DFT results

Formula  Case  Theory  Remark  Result
Si-I  N–Ge complex (N_i–Ge_Si), charge -1, atom: Si with 1 N at 1.64 Å, 2 Si at 2.31 to 2.32 Å and 1 Ge at 2.38 Å, 1.6 Å from the defect  HSE06 ΔSCF on r2SCAN geometries  such values missed their lab check; one k-point can split like atoms by about 0.3 eV; the frozen core may make Si's shifts 10 to 20% too large  core-level Si 2p binding-energy shift (relative to the perfect crystal) -0.67 eV
Si(001)–SiO2 interface model 3  Si atom (bonded to 1 N at 1.82 Å and 3 Si at 2.37 to 2.42 Å; bonded to the added N; 2.0 Å into the Si from the interface) at a Si dangling bond (backed by three Si, a centre of the Pb family) with N in place of the Si (charge 0; 1.1 Å into the Si from the interface) in a stack  r2SCAN ΔSCF on HSE06 geometries  atoms' shifts narrowly missed their lab check; one small model of the interface; the frozen core made Si's shifts 12% too large in test molecules  core-level Si 2p binding-energy shift (relative to the mean line inside the Si without the defect) 0.81 eV